When the P21/c monoclinic phase of ZrO2 with Si dopants occupying 18.8% of cation sites (fully relaxed, single Zr26Si6O64 SQS) is calculated with LDA (remark: a more distorted form of the stress-free monoclinic phase is lower), the direction-averaged clamped-strain static permittivity is 19.3, the smallest principal component of the clamped static dielectric tensor is 16.6, the intermediate principal clamped static permittivity ε^S is 19.6 and the highest principal static relative permittivity at constant strain is 21.8. We ran LDA on monoclinic (P21/c) ZrO2 with uncompensated vacancies on 1.56% of the O sites (stress-free, Zr32O63 cell) (remark: not checked against measurements) and found that its direction-averaged clamped-strain static permittivity is 19.6, its mean high-frequency relative permittivity is 5.54, its smallest principal component of the clamped static dielectric tensor is 15.8, its intermediate principal clamped static permittivity ε^S is 20.5 and its highest principal static relative permittivity at constant strain is 22.5. We ran r2SCAN+rVV10 with PBEsol's Born charges and ε∞ on perovskite SrTiO3 with 2 substitutional Nb_Ti and 1 V_Sr in 4 formula units (0 K clamped monodomain response, lowest-energy atomic arrangement found, zero-stress geometry in C2, axes a_pc ≤ b_pc ≤ c_pc) (remark: this method missed its lab check; a very soft mode makes the permittivity uncertain along one axis; the cell is polar, so this may be a frozen ferroelectric's response; omits the quantum motion that keeps real SrTiO3 non-polar) and found that its average static dielectric constant is 290, its static dielectric constant along a is 680, its static relative permittivity along the b axis is 111 and its ε_c(0) is 76.4. We ran LDA on monoclinic (P21/c) HfO2 with Ce on 12.5% of the cation sites, with the dopants filling adjacent cation planes in turn, normal to the polar phase's a axis (stress-free, Hf28Ce4O64 cell) and found that its direction-averaged clamped-strain static permittivity is 19.2, its smallest principal component of the clamped static dielectric tensor is 15.9, its intermediate principal clamped static permittivity ε^S is 19.7 and its highest principal static relative permittivity at constant strain is 21.9. We ran r2SCAN+rVV10 on polar orthorhombic HfO2 (space group 29) with a cation-site Sn fraction of 18.8% (fully relaxed, single Hf26Sn6O64 SQS) and found that its direction-averaged clamped-strain static permittivity is 21.4, its ε_aa(0) at fixed strain, a being the long axis is 18.0, its static dielectric constant along b at fixed strain is 22.5 and its ε_cc(0) at fixed strain, c being the polar axis is 23.8. When La,Si-codoped polar orthorhombic (Pca2_1) HfO2 with La on 6.25% and Si on 3.12% of the cation sites and compensating vacancies on 1.56% of the O sites (fully relaxed, single Hf29La2SiO63 SQS) is calculated with LDA (remark: a more distorted form of the stress-free polar phase is lower), the direction-averaged clamped-strain static permittivity is 22.5, the ε_aa(0) at fixed strain, a being the long axis is 19.3, the static dielectric constant along b at fixed strain is 24.7 and the ε_cc(0) at fixed strain, c being the polar axis is 23.4. When P42/nmc-phase ZrO2 whose cation sites are 6.25% Co and whose O sites are 3.12% vacant, the vacancies compensating the dopant (fully relaxed, single Zr30Co2O62 SQS) is calculated with r2SCAN+rVV10 (remark: this method missed its lab check), the direction-averaged clamped-strain static permittivity is 40.3, the smallest principal component of the clamped static dielectric tensor is 20.5, the intermediate principal clamped static permittivity ε^S is 48.9 and the highest principal static relative permittivity at constant strain is 51.4. When P42/nmc-phase Hf0.5Zr0.5O2 whose cation sites are 12.5% Sc and whose O sites are 3.12% vacant, the vacancies compensating the dopant (fully relaxed, single Hf14Zr14Sc4O62 SQS) is calculated with LDA (remark: the same calculation in r2SCAN+rVV10 missed its lab check), the direction-averaged clamped-strain static permittivity is 35.8, the smallest principal component of the clamped static dielectric tensor is 22.0, the intermediate principal clamped static permittivity ε^S is 40.2 and the highest principal static relative permittivity at constant strain is 45.2. We ran r2SCAN on polar orthorhombic (Pca21) HfO2 with Al on 12.5% of the cation sites and compensating vacancies on 3.12% of the O sites ((111) epitaxial film, 0% biaxial strain, alloy modeled by one Hf28Al4O62 SQS) (remark: not checked against measurements; a more distorted form of the stress-free polar phase is lower) and found that its direction-averaged clamped-strain static permittivity is 24.0, its through-thickness static dielectric constant at fixed strain is 26.2, its mean high-frequency relative permittivity is 4.46, its ε_aa(0) at fixed strain, a being the long axis is 19.0, its static dielectric constant along b at fixed strain is 24.0 and its ε_cc(0) at fixed strain, c being the polar axis is 29.0. We ran r2SCAN+rVV10 on polar orthorhombic (Pca21) Hf0.5Zr0.5O2 with Ca on 3.12% of the cation sites and compensating vacancies on 1.56% of the O sites (fully relaxed, single Zr16Hf15CaO63 SQS) and found that its direction-averaged clamped-strain static permittivity is 23.0, its ε_aa(0) at fixed strain, a being the long axis is 20.0, its static dielectric constant along b at fixed strain is 24.3 and its ε_cc(0) at fixed strain, c being the polar axis is 24.8. We ran r2SCAN on tetragonal (P42/nmc) Hf0.5Zr0.5O2:Gd,F with Gd at a cation-site fraction of 3.12% and F at an anion-site fraction of 1.56% (fully relaxed, single Zr16Hf15GdO63F SQS) (remark: the same calculation in r2SCAN+rVV10 missed its lab check; functionals disagree widely) and found that its direction-averaged clamped-strain static permittivity is 88.9, its smallest principal component of the clamped static dielectric tensor is 18.3, its intermediate principal clamped static permittivity ε^S is 121.7 and its highest principal static relative permittivity at constant strain is 126.7. We ran r2SCAN+rVV10 with PBEsol's Born charges and ε∞ on perovskite SrTiO3 with 3 Ba for Sr in 4 formula units (lowest arrangement found, (001) film clamped to the lattice of LaNiO3, space group P4mm, pseudocubic axes a ≤ b, single domain at 0 K and fixed strain) (remark: this method missed its lab check; for one orientation of the dopants; the cell is polar, so this may be a frozen ferroelectric's response; omits the quantum motion that keeps real SrTiO3 non-polar) and found that its average static dielectric constant is 36.0, its static dielectric constant ε_s normal to the film plane is 17.7, its static dielectric constant along a is 45.2, its static relative permittivity along the b axis is 45.2 and its ε_c(0) is 17.7. When monoclinic P21/c Hf0.5Zr0.5O2 with 6.25% cation-site Al doping and 1.56% of O sites vacant for charge compensation (epitaxial constraint: polar phase (001), biaxial strain -2%, orientation of lowest energy for this phase, 1 SQS, Hf15Zr15Al2O63) is calculated with LDA (remark: not checked against measurements), the direction-averaged clamped-strain static permittivity is 18.0, the static permittivity normal to the film at fixed strain, with its long axis along the film's normal and its twofold axis in the film's plane is 15.6, the mean high-frequency relative permittivity is 5.07, the smallest principal component of the clamped static dielectric tensor is 14.9, the intermediate principal clamped static permittivity ε^S is 18.8 and the highest principal static relative permittivity at constant strain is 20.4. When monoclinic P21/c ZrO2 with 6.25% cation-site Y doping and 1.56% of O sites vacant for charge compensation (epitaxial constraint: polar phase (111), biaxial strain +1%, orientation of lowest energy for this phase, 1 SQS, Zr30Y2O63) is calculated with r2SCAN+rVV10 (remark: not checked against measurements), the direction-averaged clamped-strain static permittivity is 20.8, the out-of-plane static permittivity at fixed strain, long axis about 55° and twofold axis about 55° from the film normal, with the normal inside the obtuse monoclinic angle is 21.8, the mean high-frequency relative permittivity is 4.96, the smallest principal component of the clamped static dielectric tensor is 18.8, the intermediate principal clamped static permittivity ε^S is 21.3 and the highest principal static relative permittivity at constant strain is 22.4. When aluminum–gallium co-doped tetragonal Hf0.5Zr0.5O2 (P42/nmc), on 6.25% and 6.25% of cation sites respectively, with 3.12% of O sites vacant as compensation (fully relaxed, single Hf14Zr14Al2Ga2O62 SQS) is calculated with r2SCAN (remark: the same calculation in r2SCAN+rVV10 missed its lab check; the tetragonal cell is distorted, and is tetragonal only on average), the direction-averaged clamped-strain static permittivity is 29.4, the smallest principal component of the clamped static dielectric tensor is 18.8, the intermediate principal clamped static permittivity ε^S is 28.6 and the highest principal static relative permittivity at constant strain is 40.7. We ran PBEsol on tetragonal (P42/nmc) ZrO2 with Sr on 3.12% of the cation sites and compensating vacancies on 1.56% of the O sites (stress-free, one quasi-random Zr31SrO63 cell) (remark: the same calculation in r2SCAN+rVV10 missed its lab check; functionals disagree widely) and found that its direction-averaged clamped-strain static permittivity is 56.5, its smallest principal component of the clamped static dielectric tensor is 22.7, its intermediate principal clamped static permittivity ε^S is 70.8 and its highest principal static relative permittivity at constant strain is 76.1. We ran LDA on Mg-substituted rutile TiO2 (8-f.u. supercell, 1 Mg_Ti, 1 oxygen vacancy) (IrO2-clamped (110) epitaxial film, most stable arrangement identified, space group P1, ideal rutile axis convention with a ≤ b, fixed-strain monodomain values at 0 K) (remark: the same calculation in r2SCAN+rVV10 missed its lab check; functionals disagree on whether it's polar; for one orientation of the dopants; the cell is polar, so this may be a frozen ferroelectric's response; undoped rutile TiO2 comes out much too soft) and found that its average static dielectric constant is 70.3, its static dielectric constant ε_s normal to the film plane is 62.5, its static dielectric constant along a is 63.5, its static relative permittivity along the b axis is 65.2 and its ε_c(0) is 82.1. When monoclinic (P21/c) Hf0.5Zr0.5O2 with N on 9.38% of the anion sites and compensating vacancies on 4.69% of the O sites (stress-free, one quasi-random Hf16Zr16O55N6 cell) is calculated with HSE06, the direction-averaged clamped-strain static permittivity is 18.5, the smallest principal component of the clamped static dielectric tensor is 16.0, the intermediate principal clamped static permittivity ε^S is 19.1 and the highest principal static relative permittivity at constant strain is 20.3. We ran PBEsol on Ge-substituted ZrO2 with the tetragonal P42/nmc structure and an Ge cation fraction of 6.25% (fully relaxed, single Zr30Ge2O64 SQS) (remark: the same calculation in r2SCAN+rVV10 missed its lab check) and found that its direction-averaged clamped-strain static permittivity is 41.4, its smallest principal component of the clamped static dielectric tensor is 21.1, its intermediate principal clamped static permittivity ε^S is 50.3 and its highest principal static relative permittivity at constant strain is 52.7. When polar orthorhombic (Pca21) Hf0.5Zr0.5O2 with Ga on 6.25% of the cation sites and compensating vacancies on 1.56% of the O sites ((001) epitaxial film, +1% biaxial strain, alloy modeled by one Hf15Zr15Ga2O63 SQS) is calculated with r2SCAN (remark: not checked against measurements), the direction-averaged clamped-strain static permittivity is 26.3, the through-thickness static dielectric constant at fixed strain is 29.3, the mean high-frequency relative permittivity is 4.80, the ε_aa(0) at fixed strain, a being the long axis is 20.9, the static dielectric constant along b at fixed strain is 28.7 and the ε_cc(0) at fixed strain, c being the polar axis is 29.3. We ran LDA on rutile TiO2 with 2 Ga for Ti and 2 Sb for Ti in 8 formula units (lowest arrangement found, stress-free, space group Cmmm, the ideal rutile cell's axes a ≤ b, single domain at 0 K and fixed strain) (remark: the same calculation in r2SCAN+rVV10 missed its lab check; undoped rutile TiO2 comes out much too soft) and found that its average static dielectric constant is 42.9, its static dielectric constant along a is 25.0, its static relative permittivity along the b axis is 25.0 and its ε_c(0) is 78.8. When monoclinic P21/c Hf0.5Zr0.5O2 with 6.25% cation-site Er doping and 1.56% of O sites vacant for charge compensation (epitaxial constraint: polar phase (001), biaxial strain -2%, orientation of lowest energy for this phase, 1 SQS, Hf15Zr15Er2O63) is calculated with r2SCAN+rVV10 (remark: not checked against measurements), the direction-averaged clamped-strain static permittivity is 17.2, the static permittivity normal to the film at fixed strain, with its long axis along the film's normal and its twofold axis in the film's plane is 15.1, the mean high-frequency relative permittivity is 4.69, the smallest principal component of the clamped static dielectric tensor is 14.8, the intermediate principal clamped static permittivity ε^S is 18.1 and the highest principal static relative permittivity at constant strain is 18.8. When polar orthorhombic (Pca21) HfO2 with La on 6.25% of the cation sites and compensating vacancies on 1.56% of the O sites ((001) film at +3% biaxial strain, one quasi-random Hf30La2O63 cell) is calculated with LDA (remark: not checked against measurements), the direction-averaged clamped-strain static permittivity is 25.8, the through-thickness static dielectric constant at fixed strain is 25.9, the mean high-frequency relative permittivity is 5.11, the ε_aa(0) at fixed strain, a being the long axis is 22.0, the static dielectric constant along b at fixed strain is 29.6 and the ε_cc(0) at fixed strain, c being the polar axis is 25.9. We ran PBEsol on polar orthorhombic (Pca21) ZrO2 with Be on 6.25% of the cation sites and compensating vacancies on 3.12% of the O sites (fully relaxed, single Zr30Be2O62 SQS) and found that its direction-averaged clamped-strain static permittivity is 24.4, its ε_aa(0) at fixed strain, a being the long axis is 21.4, its static dielectric constant along b at fixed strain is 26.0 and its ε_cc(0) at fixed strain, c being the polar axis is 25.7. We ran r2SCAN+rVV10 on monoclinic P21/c HfO2 with 6.25% cation-site Dy doping and 1.56% of O sites vacant for charge compensation (fully relaxed, single Hf30Dy2O63 SQS) and found that its direction-averaged clamped-strain static permittivity is 17.0, its smallest principal component of the clamped static dielectric tensor is 14.4, its intermediate principal clamped static permittivity ε^S is 17.6 and its highest principal static relative permittivity at constant strain is 19.1. When monoclinic (P21/c) ZrO2 with Si on 6.25% of the cation sites (clamped to the polar phase's (111) plane at +2% biaxial strain, in its own lowest orientation, one quasi-random Zr30Si2O64 cell) is calculated with PBEsol (remark: not checked against measurements), the direction-averaged clamped-strain static permittivity is 21.5, the out-of-plane static permittivity at fixed strain, long axis about 55° and twofold axis about 55° from the film normal, with the normal inside the obtuse monoclinic angle is 21.9, the mean high-frequency relative permittivity is 5.36, the smallest principal component of the clamped static dielectric tensor is 17.7, the intermediate principal clamped static permittivity ε^S is 22.9 and the highest principal static relative permittivity at constant strain is 24.0. When polar Pca2₁ ZrO2 with cation-site fractions of 12.5% La and 12.5% Ta (fully relaxed, single Zr24La4Ta4O64 SQS) is calculated with PBEsol (remark: the polar phase is strongly distorted), the direction-averaged clamped-strain static permittivity is 39.4, the ε_aa(0) at fixed strain, a being the long axis is 24.6, the static dielectric constant along b at fixed strain is 39.0 and the ε_cc(0) at fixed strain, c being the polar axis is 54.7. When Al/P co-doped tetragonal HfO2 (P42/nmc) with 6.25% Al and 6.25% P on the cation sites (fully relaxed, single Hf28Al2P2O64 SQS) is calculated with PBEsol (remark: the same calculation in r2SCAN+rVV10 missed its lab check; the tetragonal cell is distorted, and is tetragonal only on average), the direction-averaged clamped-strain static permittivity is 28.8, the smallest principal component of the clamped static dielectric tensor is 20.1, the intermediate principal clamped static permittivity ε^S is 30.2 and the highest principal static relative permittivity at constant strain is 36.1. When monoclinic (P21/c) ZrO2 with S on 3.12% of the anion sites (stress-free, Zr32O62S2 cell) is calculated with PBEsol, the direction-averaged clamped-strain static permittivity is 22.1, the smallest principal component of the clamped static dielectric tensor is 18.0, the intermediate principal clamped static permittivity ε^S is 23.0 and the highest principal static relative permittivity at constant strain is 25.3. When m-HfO2 (space group P21/c) with substitutional Sc at 6.25% of cation sites and F at 3.12% of anion sites (fully relaxed, single Hf30Sc2O62F2 SQS) is calculated with HSE06, the direction-averaged clamped-strain static permittivity is 16.6, the smallest principal component of the clamped static dielectric tensor is 14.2, the intermediate principal clamped static permittivity ε^S is 17.2 and the highest principal static relative permittivity at constant strain is 18.5. We ran r2SCAN+rVV10 with PBEsol's Born charges and ε∞ on rutile TiO2–SnO2 with (001) superlattice ordering (7 and 1 cation planes in turn, stress-free, space group Pmna, the ideal rutile cell's axes a ≤ b, single domain at 0 K and fixed strain) (remark: this method missed its lab check; undoped rutile TiO2 comes out much too soft) and found that its average static dielectric constant is 203, its static ε_r normal to the layers is 207, its static dielectric constant along a is 202, its static relative permittivity along the b axis is 202 and its ε_c(0) is 207. We ran LDA on monoclinic (P21/c) HfO2 (clamped to the polar phase's (011) plane at -1% biaxial strain, in its own lowest orientation) (remark: not checked against measurements) and found that its direction-averaged clamped-strain static permittivity is 20.3, its static permittivity normal to the film (at fixed strain, with its long axis at about 45° to the film's normal, its twofold axis in the film's plane and the normal within its acute angle) is 17.5, its mean high-frequency relative permittivity is 4.97, its smallest principal component of the clamped static dielectric tensor is 15.3, its intermediate principal clamped static permittivity ε^S is 20.9 and its highest principal static relative permittivity at constant strain is 24.8.